{"formula": "orthorhombic La2IrCu3", "sg": "No. 69", "xc": "r2SCAN", "colour CIELAB (L*)": 77, "colour CIELAB (a*)": 2, "colour CIELAB (b*)": 0.00, "colour CIELAB (C*)": 2}
{"formula": "trigonal Nb2CTeSe", "sg": "No. 156", "xc": "r²SCAN+rVV10", "colour CIELAB (L*)": 71, "colour CIELAB (a*)": 6, "colour CIELAB (b*)": -4, "colour CIELAB (C*)": 7}
{"formula": "monoclinic Y6Si2AsS3", "sg": "No. 12", "xc": "r2SCAN", "colour CIELAB (L*)": 64, "colour CIELAB (a*)": 2, "colour CIELAB (b*)": 2, "colour CIELAB (C*)": 3}
{"formula": "tetragonal MnNi6Ir", "sg": "No. 123", "xc": "r2SCAN", "colour CIELAB (L*)": 84, "colour CIELAB (a*)": 1, "colour CIELAB (b*)": 1, "colour CIELAB (C*)": 1}